Simulation summary

HSE06 run on KAgSe (space group P4/nmm) finished: magnetic moment = 0.00 μB/atom
r2SCAN run on In2SbP (space group I-42d, #122) finished: magnetic moment = 0.00 μB/atom
r2SCAN+rVV10 run on La6GaSi2 (space group Immm, #71) finished: magnetic moment = 0.00 μB/atom
r2SCAN+rVV10 run on K2CaPbO4 (space group P2/m, #10) finished: magnetic moment = 0.00 μB/atom
r2SCAN run on CuMg3O4 (space group Pm-3m, #221) (remark: the magnetic order is undecided) finished: magnetic moment = 0.00 μB/atom
PBEsol run on Ga2Al4O9 (space group C2/m) finished: magnetic moment = 0.00 μB/atom
r2SCAN run on YPd2Zn9 (space group I4_1/amd, #141) finished: magnetic moment = 0.00 μB/atom
r2SCAN run on Pd3Au2Bi (space group P-3m1) finished: magnetic moment = 0.00 μB/atom
r2SCAN run on TiRu3Si2 (space group P4/mmm, #123) finished: magnetic moment = 0.00 μB/atom
r2SCAN run on Rb3CuO2 (space group P21/c) finished: magnetic moment = 0.00 μB/atom
HSE06 run on SmBi3O4Cl4 (space group Pmm2, #25) (remark: 4f moments left out) finished: magnetic moment = 0.00 μB/atom
r2SCAN+rVV10 run on Cs4ZrTe4 (space group C2/c, #15) finished: magnetic moment = 0.00 μB/atom
r2SCAN run on beta-silver vanadium trioxide (space group Cm, #8) finished: magnetic moment = 0.00 μB/atom
r2SCAN run on CaIrO4 (space group P2_1, #4) finished: magnetic moment = 0.00 μB/atom
r2SCAN run on InNb2O6 (space group C2/m) finished: magnetic moment = 0.00 μB/atom
r2SCAN+rVV10 run on Au2InGa (space group P2_1/m, #11) finished: magnetic moment = 0.00 μB/atom
r2SCAN+rVV10 run on dithorium trisulfide (space group C2/m, #12) finished: magnetic moment = 0.00 μB/atom
r2SCAN run on Sr2Cu3O5 (space group Cmmm, #65) finished: magnetic moment = 0.00 μB/atom
HSE06 run on zinc-blende InAs (space group F-43m) finished: magnetic moment = 0.00 μB/atom
r2SCAN run on Ba3SrSb2O9 (space group P-1, #2) finished: magnetic moment = 0.00 μB/atom
r2SCAN run on BaAu5Ga3 (space group Cmcm, #63) finished: magnetic moment = 0.00 μB/atom
r2SCAN+rVV10 run on ZrOTe (space group P4/nmm, #129) finished: magnetic moment = 0.00 μB/atom
r2SCAN run on Bi15Mg32AsO72 (space group P3, #143) finished: magnetic moment = 0.00 μB/atom
r2SCAN+rVV10 run on Au2Sn3 (space group Pnma, #62) finished: magnetic moment = 0.00 μB/atom
r2SCAN+rVV10 run on CuInSeS (space group I2_12_12_1, #24) finished: magnetic moment = 0.00 μB/atom
HSE06+D3 run on AgCd2GaSe4 (space group Cm, #8) finished: magnetic moment = 0.00 μB/atom
LDA run on Hf6C (space group P-31m, #162) finished: magnetic moment = 0.00 μB/atom
r2SCAN+rVV10 run on Cu3In2GaSe6 (space group C2, #5) finished: magnetic moment = 0.00 μB/atom
r2SCAN run on UNiOs2 (space group Fm-3m) finished: magnetic moment = 0.00 μB/atom
r2SCAN run on beta-strontium monouranate finished: magnetic moment = 0.00 μB/atom
HSE06 run on MgZn2Se3 (space group Imm2, #44) finished: magnetic moment = 0.00 μB/atom
r2SCAN run on V2Os3Al (space group P-3m1, #164) (remark: the magnetic order is undecided) finished: magnetic moment = 0.06 μB/atom